Computed values

[rev-vdW-DF2//r²SCAN+rVV10] dried amorphous SiO2, with strained, exposed Si and 1.4 free OH per nm², reaction Ge2H6 → GeH3* + GeH3* (opening one of the surface's Si-O bonds), 1.45 nm² cell (remark: r2SCAN+rVV10 missed its lab check on barriers; one patch of a glass that a learned potential made; the slab has a lower form): activation barrier (from the adsorbed state) = 1.18 eV, transition-state energy (relative to the separated reactants) = 0.71 eV
[DFT-r2SCAN] amorphous InGaZnO4 (cooled at 3 K/ps), O atom (bonded to 2 Ga and 1 Zn; 2.70 Å from the defect) at interstitial H (charge -1; as H on metal; nearest metals Ga at 1.6 Å, Zn at 2.0 Å, Zn at 2.4 Å, Ga at 3.1 Å and Zn at 3.1 Å) (remark: such values missed their lab check; a learned potential made the glass; usually not the lowest form at this charge): quadrupole coupling C_Q of ¹⁷O = 4.82 MHz, field-gradient asymmetry η = 0.52
[B3LYP-D4/C-PCM with no outer waters] aqueous [Zn(N2H4)(H2O)5]²⁺, octahedral, singlet, ligand bound by 1 amine N; ligand, in any protonation state: hydrazine: highest harmonic wavenumber = 3828 cm-1
[transition-state theory on r²SCAN+rVV10 with PBEsol's prefactor] single Cu adatom on a pseudomorphic two-layer Co film on Cu(100) (remark: not checked against measurements; the added element's arrangement is assumed; the prefactor is assumed, and may be tenfold off): rate per path of exchange with a surface atom (25 °C) = 1.5e-10 s⁻¹, rate per path of exchange with a surface atom (100 °C) = 4.6e-06 s⁻¹, rate per path of exchange with a surface atom (250 °C) = 0.60 s⁻¹, rate per path of exchange with a surface atom (400 °C) = 410 s⁻¹
[transition-state theory on r²SCAN+rVV10] Si(100)(2×1)-H, one H atop each dimer atom, etch step (*Si)2(*SiH)SiH + H2(g) → (*Si)2SiH2 + *SiH2 (H2 breaking the Si-Si dimer bond), lateral cell area of 1.18 nm² (remark: this method missed its lab check on barriers): log10 of the rate of crossing the barrier in s⁻¹ (from the gas at 1 Torr, per free site, 25 °C) = -37.9, log10 of the rate of crossing the barrier in s⁻¹ (from the gas at 1 Torr, per free site, 250 °C) = -19.6, log10 of the rate of crossing the barrier in s⁻¹ (from the gas at 1 Torr, per free site, 600 °C) = -9.8
[PBEsol ΔSCF on r²SCAN+rVV10 geometries] hydroxyl-covered monoclinic HfO2(-111) with OH densities of 2.3 nm⁻² (terminal) and 2.3 nm⁻² (bridging), W atom (bonded to 6 C) of intact adsorbed W(CO)6, adsorption density 0.76 nm⁻² (remark: its lab check passed, but had no case like this; its calibration, in a metal, may not carry over; a bond of the surface opens; less sure for a transition metal in a compound): core-level W 4f7/2 binding energy (from the vacuum level of the adsorbate-free surface, calibrated to one measured line) = 36.42 eV
[BEEF-vdW on rev-vdW-DF2 geometries] W(110) (clean surface), ordered monolayer of the thiol C7H8S (R-SH → RS* + ½ H2, R = benzyl), packing density 3.54 molecules/nm², 1 per supercell (remark: not checked against measurements): reaction energy per molecule (from the uncoated surface and the gas, negative if favourable) = -2.41 eV, work function of the uncoated surface = 5.06 eV
[scalar-relativistic r²SCAN] isolated neutral O–Sb atom pair, lowest-energy state found, separate α and β spatial orbitals: expectation value of S² (0.5 Å apart) = 3.76, expectation value of S² (0.6 Å apart) = 3.76, expectation value of S² (0.7 Å apart) = 0.76, expectation value of S² (0.8 Å apart) = 0.76, expectation value of S² (0.9 Å apart) = 3.75, expectation value of S² (1 Å apart) = 3.75
[DFT-r2SCAN] interstitial H in amorphous In-Zn oxide (In:Zn = 1:5), charge -1, with H bonded to In at 1.78 Å, and 2.60 Å from the nearest O (remark: a learned potential made the glass; this method's wavenumbers just missed their lab check): highest harmonic wavenumber of H = 1559 cm-1, Bader charge of H = -0.42 e
[ωB97M-V//ωB97X-D3(BJ)] dissociative ionization of gaseous MoF4Cl2 into MoF4Cl + Cl⁺ + 2 e⁻ by electron impact (remark: not checked against measurements): thermochemical threshold energy at 0 K = 14.52 eV
[HISS] a-HfO2/a-InGaZnO4 interface with a nearby oxygen vacancy, 6.7 Å into the amorphous InGaZnO4 from interface 2, total charge +2, reaction: H in the O vacancy + H on a nearby anion → the vacancy + H2 (remark: one path at one site in one model; the reactants have a lower arrangement; not checked against measurements): forward barrier = 1.32 eV, reaction energy (final less initial state) = 1.25 eV
[transition-state theory with Eckart tunneling on ωB97M-V//ωB97X-D3(BJ)] the gas-phase ligand exchange GeH4 + SiH2Cl2 → GeH3Cl + SiH3Cl (remark: not checked against measurements): log10 of the rate constant in cm³ molecule⁻¹ s⁻¹ (100 °C, high-pressure limit) = -39.1, log10 of the rate constant in cm³ molecule⁻¹ s⁻¹ (200 °C, high-pressure limit) = -33.5, log10 of the rate constant in cm³ molecule⁻¹ s⁻¹ (300 °C, high-pressure limit) = -29.7, log10 of the rate constant in cm³ molecule⁻¹ s⁻¹ (400 °C, high-pressure limit) = -27.1